ordered Ca3Mg0.5Cd1.5In (space group No. 107)
functional: hybrid DFT (HSE06)
V/N: 29.2 Å³ per atom

NbHfSc2Ge2 (space group No. 115)
functional: DFT (r2SCAN)
density of states N(E) averaged over approximately E_F ± 0.2 eV: 0.695 states/eV per atom

InScS3 (space group No. 11), -0.75% uniaxial strain along [010]
functional: HSE06+D3
lattice parameter a: 6.485 Å
cell length b: 3.818 Å
unit-cell parameter c: 10.06 Å
D_calc: 3.453 g/cm^3
mean nearest-neighbour (NN) spacing: 2.461 Å
shortest In–neighbor distance in the first coordination shell: 2.381 Å

AlSiP (space group No. 160)
functional: DFT-PBEsol
V/N: 20.4 Å³ per atom

full-Heusler Ru2VSi, at 7.5 GPa
functional: r2SCAN+rVV10
remark: not the ground state
net magnetic moment μ: 0.25 μB per atom

InAu3Sb2 (space group No. 139)
functional: rev-vdW-DF2
formation energy from the elements: -0.04 eV per atom

MnCu2SiSe4 (space group No. 42)
functional: PBEsol+DMFT
largest screened d-shell local moment in the paramagnetic phase: 4.770 μB
largest equal-time local magnetic moment of any d shell: 4.795 μB

AlScZr2 (space group P4mm)
functional: DFT (r2SCAN)
formation energy from the elements: -0.24 eV per atom

ordered TiSi0.75Ge0.25 (space group No. 12)
functional: hybrid DFT (HSE06)
remark: doubtful: it includes the strain energy of another functional's geometry
formation energy from the elements: -0.55 eV per atom

ordered Hf0.75Ti0.25C (space group No. 47)
functional: DFT-PBEsol
resistivity ρ at 300 K: 16.2 micro-ohm cm

Pt4HfSe9Te (space group No. 156), +2.4% biaxial strain in the (0001) plane
functional: GFN1-xTB (tight binding)
remark: doubtful: it relaxed to a cell whose proportions differ from the given one's by over 8%
density of states N(E) averaged over approximately E_F ± 0.4 eV: 0.611 states/eV per atom
energy difference ΔE with respect to the unstrained lattice: 6.155 meV/atom
half-trace of the in-plane stress tensor (compression negative): 2.110 GPa

Ga2AgAu2La (space group No. 164)
functional: DFT-PBEsol
formation energy from the elements: -0.54 eV per atom